DFT results

Calculations on Na2HfS3 (C2/m, #12) with G0W0@r²SCAN, before the exciton yield a calculated QP gap Eg (G₀W₀, no e–h interaction) of 3.56 eV.
Calculations on Ag4Bi2O5 (Pnna, #52) with DFT-HSE06 yield a calculated bandgap energy of 2.84 eV.
Calculations on zirconium-site niobium (Nb_{Zr}) in m-zirconium dioxide with r²SCAN, against HSE06's band edges yield a donor CTL below the CB minimum of 1.43 eV, an acceptor ionization energy ΔEA from the valence band edge of 4.29 eV and a depth of the deepest CTL from the closest band edge of 1.43 eV.
With DFT-r2SCAN, we obtain for ScPtSi2 (Pnma, #62) (spin polarisation off) a mean atomic volume of 17.0 Å³ per atom.
Calculations on ZrTi3As2 (I4mm) with DFT-r2SCAN yield a volumetric mass density of 6.32 g cm⁻³, a decomposition energy ΔEd (compound minus competing phases) of 20 meV per atom, a cohesion energy of 5.23 eV per atom and an electronic density of states at the Fermi level N(EF) of 0.51 per eV per atom.
Calculations on Sc5Sb4S (I4/mmm, #139) with DFT-r2SCAN yield a net spin moment of 0.00 Bohr magnetons per atom.
With the study of doping limits (r²SCAN, against HSE06's band edges), we obtain for ordered Cd0.75Zn0.25O (Pmn2_1, #31) a p-type Fermi-level pinning energy above the valence-band maximum of 0.36 eV and a depth of the n-type pinning level below the bottom of the conduction band of -2.29 eV.
With DFT-PBEsol, we obtain for Y3C2 (Fddd, #70) a shear modulus of 58 GPa and a tensile modulus of 140 GPa.
Calculations on AlZr3N2(10-10) surface (P6_3/mmc, #194) with r²SCAN+rVV10 yield a workfunction of 3.41 eV.
With DFT-r2SCAN, we obtain for alpha-pentatantalum trisilicide(211) surface (I4/mcm, #140) a workfunction of 4.34 eV.
With DFT-r2SCAN, we obtain for Ti3Zn2Ga (Cmmm, #65) (spin polarisation off) a mean atomic volume of 15.3 Å³ per atom.
Calculations on Li2BaMg2Si2(01-15) surface (R-3m, #166) with r²SCAN+rVV10 yield a surface energy σ of 0.82 J/m^2.
Calculations on the sulfur interstitial (S_{i}) in anosovite-type tantalum(V) nitride with r²SCAN, against HSE06's band edges yield a donor CTL below the CB minimum of 1.05 eV.
With r²SCAN+U, we obtain for FeSnF6 (P-1, #2) a largest site-resolved magnetic moment of 3.49 μ_B, a μ0M of 0.00 T and a min(E_non-FM) − EFM of -2 meV per magnetic atom.
Calculations on Y4C2Cl5 (C2/m, #12) with r²SCAN+rVV10 yield a mean atomic volume of 21.7 Å³ per atom.
Calculations on AcB6(111) surface (Pm-3m, #221) with DFT-r2SCAN yield a surface energy σ of 1.55 J/m^2.
Calculations on Al4SnO7 (Pmn2_1, #31) with r²SCAN+rVV10 yield a K0 of 54 GPa.
With DFT-r2SCAN, we obtain for HfSn11O24 (Pmmm, #47) a mean atomic volume of 12.1 Å³ per atom.
With DFT-r2SCAN, we obtain for Mg4HgS5 (Cmc21) a stabilisation energy of the self-trapped hole relative to the delocalised hole of 0.28 eV and a separation between the STH level and the top of the valence band of 1.27 eV.
Calculations on ordered Mg0.25Zn0.75Se(210) surface (P-43m, #215) with r²SCAN+rVV10 yield a surface energy σ of 0.73 J/m^2.
With DD-RSH-CAM with spin-orbit coupling, we obtain for Bi4Sb2S9 (C2/c, #15) a calculated bandgap energy of 1.69 eV.
Calculations on Tb2CuAl(102) surface (P4/mmm, #123) with DFT-r2SCAN yield a surface energy σ of 1.15 J/m^2.
Calculations on interstitial Pd in Pd7In (I4/mmm) with DFT-r2SCAN yield an effective volume of one added palladium atom of 29.5 Å3 and a net spin moment change of the simulation cell after inserting one palladium atom of 0.00 μ_B.
With DFT-r2SCAN, we obtain for a dilute Sr solute in Fe3Ir4 (I4/mmm) an enthalpy of dissolution per Sr atom of 2.20 eV, an enthalpy of solution of Sr at saturation of 3.29 eV and a ΔV per Sr atom of 13.4 Å3.
Calculations on TiW3 (Immm) with DFT-r2SCAN yield a net spin moment of 0.00 Bohr magnetons per atom.
With DFT-PBEsol, we obtain for Ti2GaO (P6_3/mmc, #194) a K0 of 171 GPa.
With DFT-r2SCAN, we obtain for the nitrogen interstitial (N_{i}) in LaCu2Ga3 (P6/mmm, #191) a binding energy of an extra nitrogen atom to the host lattice of -0.32 eV, an effective volume of one added nitrogen atom of 12.1 Å3 and a net spin moment change of the simulation cell after inserting one nitrogen atom of 0.00 μ_B.
With DFT-r2SCAN, we obtain for MgNi4Zn8 (I4/mmm) a mean atomic volume of 13.4 Å³ per atom.
Calculations on TlCu3S2 (C2/m, #12) with r²SCAN+rVV10 yield a K0 of 58 GPa.
Calculations on ordered Cs2Hg0.875Cd0.125IBr3(100) surface (Cm, #8) with DFT-r2SCAN yield a surface energy σ of 0.09 J/m^2.
Calculations on Ni2Ge (Pnma) with DFT (LDA) yield a mean atomic volume of 11.1 Å³ per atom.
With r²SCAN+rVV10, we obtain for HgSn(BO3)2 (R-3, #148) a K0 of 150 GPa.